First-principles data

Q: What does DFT-LDA give for Hf0.5Zr0.5O2:Ca (Pca2₁, 6.25% cation-site substitution, 3.12% of O sites vacant for charge balance) (stress-free, one quasi-random Hf15Zr15Ca2O62 cell, single domain, axis 1 the long one and 3 along the polarization as counted from fluorite) (remark: not checked against measurements)?
A: The piezoelectric constant e33 is -1.30 C/m², the piezoelectric constant e31 is -0.44 C/m², the piezoelectric constant e32 is -1.47 C/m², the piezoelectric constant e15 is -0.04 C/m² and the piezoelectric constant e24 is 0.68 C/m².

Task: estimate the r2SCAN+rVV10 result for polar orthorhombic (Pca21) Hf0.75Zr0.25O2 with Ba on 3.12% of the cation sites and compensating vacancies on 1.56% of the O sites (stress-free, one quasi-random Hf23Zr8BaO63 cell, single domain, axis 1 the long one and 3 along the polarization as counted from fluorite) (remark: not checked against measurements).
Answer: piezoelectric constant e33 -1.49 C/m², piezoelectric constant e31 -1.58 C/m², piezoelectric constant e32 -1.72 C/m², piezoelectric constant e15 -0.25 C/m² and piezoelectric constant e24 0.57 C/m²

Task: estimate the DFT-LDA result for wurtzite ZnO alloyed with Mg at 50% of the cation sites ((0001) film at 0% biaxial strain, one quasi-random Zn24Mg24O48 cell, single domain) (remark: not checked against measurements).
Answer: piezoelectric constant e33 1.56 C/m², piezoelectric constant e31 -0.68 C/m², piezoelectric constant e15 -0.48 C/m² and piezoelectric constant e31,f of a clamped film -1.60 C/m²

Task: estimate the r2SCAN meta-GGA result for polar Pca21 ZrO2 containing 12.5 Y atoms per 100 cation sites and 3.12 compensating vacancies per 100 O sites (dopants successively filling adjacent cation sheets normal to [001]) (stress-free, Zr28Y4O62 cell, single domain, axis 1 the long one and 3 along the polarization as counted from fluorite) (remark: not checked against measurements; the polar phase is strongly distorted; functionals disagree widely).
Answer: piezoelectric constant e33 0.47 C/m²

Task: estimate the HSE06 hybrid DFT result for polar orthorhombic (Pca21) ZrO2 with La on 6.25% of the cation sites and Nb on 6.25% of the cation sites (stress-free, one quasi-random Zr28La2Nb2O64 cell, single domain, axis 1 the long one and 3 along the polarization as counted from fluorite) (remark: not checked against measurements).
Answer: piezoelectric constant e33 -1.69 C/m², piezoelectric constant e31 -2.66 C/m², piezoelectric constant e32 -1.93 C/m², piezoelectric constant e15 -0.40 C/m² and piezoelectric constant e24 0.70 C/m²

Q: What does DFT (PBEsol) give for wurtzite AlN alloyed with Ca and Ti at 16.7% and 16.7% of the cation sites, respectively ((0001) film at +3% biaxial strain, one quasi-random Al32Ca8Ti8N48 cell, single domain) (remark: not checked against measurements)?
A: The piezoelectric constant e33 is 2.43 C/m², the piezoelectric constant e31 is -0.40 C/m², the piezoelectric constant e15 is -0.13 C/m² and the piezoelectric constant e31,f of a clamped film is -2.00 C/m².

Q: What does DFT-LDA give for wurtzite AlN with 2.08% Mg on the cation sublattice and 2.08% O on the anion sublattice (stress-free, one quasi-random Al47MgN47O cell, single domain) (remark: not checked against measurements)?
A: The piezoelectric constant e33 is 1.67 C/m², the piezoelectric constant e31 is -0.67 C/m², the piezoelectric constant e15 is -0.37 C/m² and the piezoelectric constant e31,f of a clamped film is -1.19 C/m².

Task: estimate the DFT-LDA result for wurtzite GaN alloyed with In at 33.3% of the cation sites ((0001) film at +3% biaxial strain, one quasi-random Ga32In16N48 cell, single domain) (remark: not checked against measurements).
Answer: piezoelectric constant e33 1.41 C/m², piezoelectric constant e31 -0.26 C/m², piezoelectric constant e15 -0.22 C/m² and piezoelectric constant e31,f of a clamped film -0.72 C/m²